r2SCAN gives Be-site Gd in wurtzite BeO a nearest-neighbour Gd–O distance, charge state -2 of 2.11 Å, a displacement of Gd from the lattice site in charge state -2 of 0.39 Å, a nearest-neighbour Gd–O distance, charge state -3 of 2.13 Å and a displacement of Gd from the lattice site in charge state -3 of 0.39 Å.